DFT results

With r2SCAN+rVV10, we obtain for Sr₆As₂PCl₃ (space group C2/m) a valence-band separation Ev1 − Ev2 of 0.00 eV.
With r2SCAN+rVV10, we obtain for La₂AuInSe₅ (space group Cmc2₁) a valence-band separation Ev1 − Ev2 of 0.01 eV.
With r²SCAN, we obtain for AcMgH5 (space group Cmcm) a valence-band separation Ev1 − Ev2 of 0.10 eV.
With r²SCAN, we obtain for Ba₂Mg₁₂Si₇ (space group P3̄) a valence-band separation Ev1 − Ev2 of 0.04 eV.
With r2SCAN+rVV10, we obtain for SrCaSn₂S₄ (space group P2/m) a valence-band separation Ev1 − Ev2 of 0.66 eV.
Calculations on K₂AuOH (space group P2₁/m) with r²SCAN yield a valence-band separation Ev1 − Ev2 of 0.00 eV.
With r²SCAN, we obtain for Bi₁₀Mo₃O₂₄ (space group C2) a valence-band separation Ev1 − Ev2 of 0.01 eV.
With r2SCAN+rVV10, we obtain for NaBiMgBr₆ (space group P3̄1c) a valence-band separation Ev1 − Ev2 of 0.00 eV.
With r2SCAN+rVV10, we obtain for Na₂YAcSe₄ (space group P2/m) a valence-band separation Ev1 − Ev2 of 0.01 eV.
With r2SCAN+rVV10, we obtain for C₅H₁₁Cl₂O₃V (space group P1̄) a valence-band separation Ev1 − Ev2 of 0.09 eV.
Calculations on BaTaSbO₆ (space group P3̄1c) with r²SCAN yield a valence-band separation Ev1 − Ev2 of 0.10 eV.
With r2SCAN+rVV10, we obtain for C₁₀H₁₆N₂O₇ (space group P1) a valence-band separation Ev1 − Ev2 of 0.32 eV.